Computed values

Calculations on TaAu<sub>2</sub>Zn (space group P4/mmm) with DFT-r2SCAN yield a real part of the dielectric constant at a wavelength of 633 nm of -6.2 and an optical dielectric constant (imaginary part, 633 nm) of 9.2.
Calculations on CaY<sub>3</sub>Mg<sub>4</sub> (space group P4/mmm) with DFT-r2SCAN yield a real part of the dielectric constant at a wavelength of 633 nm of -3.3 and an optical dielectric constant (imaginary part, 633 nm) of 14.
With DFT-r2SCAN, we obtain for SrAgAu<sub>10</sub> (space group Pmmm) a real part of the dielectric constant at a wavelength of 633 nm of -3.6 and an optical dielectric constant (imaginary part, 633 nm) of 13.
With DFT-r2SCAN, we obtain for La<sub>3</sub>Pd<sub>4</sub>Ga<sub>4</sub> (space group Immm) a real part of the dielectric constant at a wavelength of 633 nm of -2.5 and an optical dielectric constant (imaginary part, 633 nm) of 17.
Calculations on Mg<sub>2</sub>Rh<sub>6</sub>N (space group Fm-3m) with DFT-r2SCAN yield a real part of the dielectric constant at a wavelength of 633 nm of -14 and an optical dielectric constant (imaginary part, 633 nm) of 13.
With DFT-r2SCAN, we obtain for Sc<sub>3</sub>Pt<sub>2</sub>Zn (space group P-3m1) a real part of the dielectric constant at a wavelength of 633 nm of -4.7 and an optical dielectric constant (imaginary part, 633 nm) of 8.2.
Calculations on CaYZnGa (space group F-43m) with DFT-r2SCAN yield a real part of the dielectric constant at a wavelength of 633 nm of 7.1 and an optical dielectric constant (imaginary part, 633 nm) of 21.
Calculations on YNi<sub>2</sub>P<sub>2</sub> (space group I4/mmm) with DFT-r2SCAN yield a real part of the dielectric constant at a wavelength of 633 nm of 2.5 and an optical dielectric constant (imaginary part, 633 nm) of 13.
With DFT-r2SCAN, we obtain for Pt3CuB (space group R-3m) a real part of the dielectric constant at a wavelength of 633 nm of -8.2 and an optical dielectric constant (imaginary part, 633 nm) of 17.
With DFT-r2SCAN, we obtain for Cu<sub>2</sub>Si (space group Cmmm) a real part of the dielectric constant at a wavelength of 633 nm of -13 and an optical dielectric constant (imaginary part, 633 nm) of 17.
Calculations on DyP (space group Fm-3m) with DFT-r2SCAN yield a real part of the dielectric constant at a wavelength of 633 nm of 7.2 and an optical dielectric constant (imaginary part, 633 nm) of 10.
Calculations on PdInSn (space group F-43m) with DFT-r2SCAN yield a real part of the dielectric constant at a wavelength of 633 nm of 3.7 and an optical dielectric constant (imaginary part, 633 nm) of 25.
With DFT-r2SCAN, we obtain for Hf<sub>2</sub>PtZn (space group Amm2) a real part of the dielectric constant at a wavelength of 633 nm of 0.21 and an optical dielectric constant (imaginary part, 633 nm) of 22.
With DFT-r2SCAN, we obtain for anyuiite (AuPb<sub>2</sub>) a real part of the dielectric constant at a wavelength of 633 nm of -8.8 and an optical dielectric constant (imaginary part, 633 nm) of 30.
Calculations on Ti<sub>6</sub>P<sub>2</sub>N (space group C2/m) with DFT-r2SCAN yield a real part of the dielectric constant at a wavelength of 633 nm of 2.4 and an optical dielectric constant (imaginary part, 633 nm) of 23.
Calculations on Ca2Pt7GaAs3 (space group I-4m2) with DFT-r2SCAN yield a real part of the dielectric constant at a wavelength of 633 nm of -2.0 and an optical dielectric constant (imaginary part, 633 nm) of 22.
With DFT-r2SCAN, we obtain for UNpMnFe (space group F-43m) a real part of the dielectric constant at a wavelength of 633 nm of 3.3 and an optical dielectric constant (imaginary part, 633 nm) of 48.
With DFT-r2SCAN, we obtain for Y<sub>2</sub>Ru<sub>2</sub>Ge (space group C2/c) a real part of the dielectric constant at a wavelength of 633 nm of 4.0 and an optical dielectric constant (imaginary part, 633 nm) of 25.
Calculations on CaCo<sub>3</sub>Ga<sub>2</sub> (space group P6/mmm) with DFT-r2SCAN yield a real part of the dielectric constant at a wavelength of 633 nm of -3.6 and an optical dielectric constant (imaginary part, 633 nm) of 18.
With DFT-r2SCAN, we obtain for La<sub>5</sub>Sn<sub>3</sub>As (space group P6<sub>3</sub>/mcm) a real part of the dielectric constant at a wavelength of 633 nm of 9.3 and an optical dielectric constant (imaginary part, 633 nm) of 15.
With DFT-r2SCAN, we obtain for DyPtBi (space group F-43m) a real part of the dielectric constant at a wavelength of 633 nm of 18 and an optical dielectric constant (imaginary part, 633 nm) of 20.
With DFT-r2SCAN, we obtain for Sr<sub>2</sub>Pd<sub>3</sub>ZnAs<sub>4</sub> (space group P-4m2) a real part of the dielectric constant at a wavelength of 633 nm of -2.9 and an optical dielectric constant (imaginary part, 633 nm) of 7.5.
Calculations on Cu2GeTe2Se (space group Cmc21) with r2SCAN+rVV10 yield a real part of the dielectric constant at a wavelength of 633 nm of 7.8 and an optical dielectric constant (imaginary part, 633 nm) of 9.6.
Calculations on Y<sub>3</sub>RhPt<sub>2</sub>ZnSn<sub>2</sub> (space group Amm2) with DFT-r2SCAN yield a real part of the dielectric constant at a wavelength of 633 nm of 7.4 and an optical dielectric constant (imaginary part, 633 nm) of 17.
With DFT-r2SCAN, we obtain for Tm2Pd2Pb (space group P4/mbm) a real part of the dielectric constant at a wavelength of 633 nm of -0.99 and an optical dielectric constant (imaginary part, 633 nm) of 18.
Calculations on TaV5W4 (space group P4/mmm) with DFT-r2SCAN yield a real part of the dielectric constant at a wavelength of 633 nm of 2.1 and an optical dielectric constant (imaginary part, 633 nm) of 23.
Calculations on Sr<sub>2</sub>PdAu<sub>4</sub>Ge<sub>3</sub> (space group P-4m2) with DFT-r2SCAN yield a real part of the dielectric constant at a wavelength of 633 nm of -0.81 and an optical dielectric constant (imaginary part, 633 nm) of 16.
Calculations on tetragonal CuRh$_{5}$Sc$_{2}$B$_{2}$ (space group P4/mbm) with DFT-r2SCAN yield a real part of the dielectric constant at a wavelength of 633 nm of 2.0 and an optical dielectric constant (imaginary part, 633 nm) of 23.
With DFT-r2SCAN, we obtain for TiVMoZn (space group P4mm) a real part of the dielectric constant at a wavelength of 633 nm of 4.1 and an optical dielectric constant (imaginary part, 633 nm) of 32.
Calculations on CaZr<sub>2</sub>Pt<sub>2</sub> (space group I4/mmm) with DFT-r2SCAN yield a real part of the dielectric constant at a wavelength of 633 nm of 2.2 and an optical dielectric constant (imaginary part, 633 nm) of 11.
Calculations on Hf<sub>2</sub>TlC (space group P6<sub>3</sub>/mmc) with DFT-r2SCAN yield a real part of the dielectric constant at a wavelength of 633 nm of 5.1 and an optical dielectric constant (imaginary part, 633 nm) of 19.
Calculations on ScAu<sub>8</sub>Al<sub>2</sub> (space group C2/m) with DFT-r2SCAN yield a real part of the dielectric constant at a wavelength of 633 nm of -10 and an optical dielectric constant (imaginary part, 633 nm) of 26.